Calculated properties

unsupported (101) nanosheet comprising 2 cationic layers of t-Hf0.5Zr0.5O2 (P42/nmc), 4 O replaced (2 F for each) per 45 Å² surface cell per side, layer-by-layer Hf/Zr ordering, indices of the 3.6 × 3.6 × 5.2 Å bulk cell
functional: HSE06 on r2SCAN+rVV10 geometries
remark: not checked against measurements; the film left that phase as it relaxed, and what it became depends on the search; the phase may yet survive in DFT; the k-mesh can miss a band edge
ionization energy averaged over both surfaces: 11.14 eV
depth of the conduction band minimum below the vacuum level, averaged over both faces: 4.40 eV
theoretical electronic band gap (counting any surface states): 6.7 eV

a 5-atom Ta cluster on Cu(100), unreacted with the surface
functional: RPBE
remark: the same calculation in r2SCAN+rVV10 missed its lab check
energy of the heaped or upright form less the flat-lying form: -0.71 eV

otherwise H-covered Si(001)-2×1, strained by −1.5% in its plane, reaction Cl* + H* → HCl(g) (recombinative desorption) with one atom from each of two neighbouring top atoms that aren't dimerised (SiH-Cl and SiH-H), 2.29 nm² cell
functional: r2SCAN+rVV10
transition-state interatomic distance of the Cl–H bond made in the reaction: 1.95 Å
R(Si-H) in the transition-state geometry, bond broken: 1.70 Å
R(Si-Cl) in the transition-state geometry, bond broken: 3.17 Å
lower bound on ν‡ (imaginary mode, absolute value): 574 cm-1

SiF3N(CH3)2/RhSi(011) (MnP-type, Si-terminated, axes b < a < c)
functional: rev-vdW-DF2
remark: this method missed its lab check on binding energies
harmonic Gibbs free energy of adsorption at 10 Pa and 200 °C: 0.53 eV
harmonic Gibbs free energy of adsorption at 10 Pa and 300 °C: 0.81 eV
harmonic Gibbs free energy of adsorption at 10 Pa and 400 °C: 1.09 eV